Calculated properties

[DFT (r2SCAN)] cubic ScWMn4 (F-43m): nearest-neighbour spacing d(Mn–Mn) = 2.50 Å, nearest-neighbour bond length d(Sc–Mn) = 2.93 Å, nearest-neighbour bond length d(W–Mn) = 2.93 Å
[DFT (r2SCAN)] tetragonal Sc5Rh4In (P4/mmm): nearest-neighbour bond length d(Sc–Rh) = 2.77 Å, nearest-neighbour bond length d(Sc–In) = 3.13 Å
[r2SCAN+rVV10] monoclinic HgCd2Cl6 (C2/m): nearest-neighbour bond length d(Cd–Cl) = 2.64 Å, nearest-neighbour bond length d(Hg–Cl) = 2.68 Å
[DFT (r2SCAN)] tetragonal EuAgMo2O8 (I-4): nearest-neighbour bond length d(Mo–O) = 1.78 Å, nearest-neighbour bond length d(Eu–O) = 2.43 Å, nearest-neighbour bond length d(Ag–O) = 2.49 Å
[DFT (r2SCAN)] tetragonal Y2Zn7Ga (P-4m2): nearest-neighbour spacing d(Zn–Zn) = 2.39 Å, nearest-neighbour bond length d(Zn–Ga) = 2.51 Å, nearest-neighbour bond length d(Y–Zn) = 3.15 Å
[r2SCAN+rVV10] triclinic C3H7O8Yb (P-1): nearest-neighbour bond length d(H–O) = 0.99 Å, nearest-neighbour bond length d(H–C) = 1.09 Å, nearest-neighbour bond length d(C–O) = 1.26 Å, nearest-neighbour bond length d(Yb–O) = 2.25 Å
[r2SCAN+rVV10] C16H19ClO2S (P-1): nearest-neighbour bond length d(C–H) = 1.08 Å, nearest-neighbour spacing d(C–C) = 1.36 Å, nearest-neighbour bond length d(C–O) = 1.37 Å, nearest-neighbour bond length d(O–S) = 1.50 Å, nearest-neighbour bond length d(C–Cl) = 1.74 Å
[r2SCAN+rVV10] rhombohedral Ba3CeInS6 (R-3c): nearest-neighbour bond length d(In–S) = 2.65 Å, nearest-neighbour bond length d(Ce–S) = 2.86 Å, nearest-neighbour bond length d(Ba–S) = 3.18 Å
[r2SCAN+U] Sr2CoInO5 (Cmc21): nearest-neighbour bond length d(Co–O) = 1.77 Å, nearest-neighbour bond length d(In–O) = 2.19 Å, nearest-neighbour bond length d(Sr–O) = 2.47 Å
[r2SCAN+rVV10] C12H14N6O (Cc): nearest-neighbour bond length d(C–H) = 1.08 Å, nearest-neighbour bond length d(C–N) = 1.33 Å, nearest-neighbour spacing d(N–N) = 1.35 Å, nearest-neighbour bond length d(C–O) = 1.41 Å
[r2SCAN+rVV10] monoclinic Na2CdIrCl8 (P2/m): nearest-neighbour bond length d(Ir–Cl) = 2.31 Å, nearest-neighbour bond length d(Cd–Cl) = 2.45 Å, nearest-neighbour bond length d(Na–Cl) = 2.65 Å
[DFT (r2SCAN)] tetragonal ScAu4Zn3 (P4/mmm): nearest-neighbour bond length d(Au–Zn) = 2.74 Å, nearest-neighbour bond length d(Sc–Au) = 2.83 Å